Simulation summary

Formula  System  Theory  Remark  Hf-O bond length (min) [Å]  d_max(Hf–O) [Å]  Interatomic distance of the Hf-N bond (substrate to adsorbate) [Å]
hydroxylated monoclinic HfO2(-111), with 2.3 terminal OH and 2.3 bridging OH per nm²  surface Hf atom (bonded to 6 O, and to N of the adsorbate; 1.8 Å below the adsorbate-free surface's top heavy atom; one of 2 alike) beside the adsorbed product of the step O-Hf(NMe2)3* + O → O-Hf(NMe2)2(NMeCH2)* + OH (earlier: Hf(NMe2)4 binds at O-H and loses NMe2 as HNMe2), coverage 0.76 per nm²  r2SCAN+rVV10  the product may have lower forms  2.06  2.27  2.39